Experimentally, SrCu2O2 (I41/amd) has a density of 5.51 g/cm³ (single crystal, direct density measurement). Within optB86b-vdW, SrCu2O2 (space group #141) is found to have a ρ of 5.61 g/cm3 and a decomposition energy ΔEd (compound minus competing phases) of 13 meV/atom.